Calculated properties

At the HSE06 (relaxed in HSE06) level, the nitrogen-on-oxygen substitutional defect in InGaZnO4 (amorphous, low density, 5.24 g/cm³) (on a threefold-coordinated O site with Ga (1.81, 1.86 Å) and Zn (2.00 Å) neighbors in the pristine host) (remark: a learned potential made the glass; not checked against measurements, and a related check on crystals missed; the RPA puts such levels lower in energy; one site in one model; includes a lasting rearrangement of the glass) shows a trap depth Ec − Et (+/−) of 0.89 eV.
According to HSE06 (relaxed in HSE06), substitutional N on the O site in amorphous In-Zn-O (In:Zn = 1:5) (site: O, original first shell: 3 Zn at 2.02/2.04/2.05 Å + 1 In at 2.30 Å) (remark: a learned potential made the glass; not checked against measurements, and a related check on crystals missed; the RPA puts such levels lower in energy; one site in one model) has a trap depth Ec − Et (+/−) of 0.55 eV.
At the hybrid DFT (HSE06) level, nitrogen incorporated in place of oxygen in an amorphous oxide of In, Ga and Zn in the atomic ratio 2:1:1 (in place of an O atom that was bonded to two Zn (1.91, 1.95 Å) and two In (2.18, 2.28 Å)) (remark: a learned potential made the glass; not checked against measurements, and a related check on crystals missed; the RPA puts such levels lower in energy; one site in one model) shows a trap depth Ec − Et (+/−) of 0.83 eV.
According to DD-PBE0, interstitial O2 in an amorphous In–Ga–Zn oxide with atomic ratio In:Ga:Zn = 2:3:1 (site next to a void, relaxing at q = 0 to triplet O2 with no O–metal bonds) (remark: a learned potential made the glass; not checked against measurements, and a related check on crystals missed; one site in one model) has a trap depth Ec − Et (0/2−) of 1.21 eV, a trap depth Ec − Et (0/−) of 0.75 eV and a trap depth Ec − Et (−/2−) of 1.67 eV.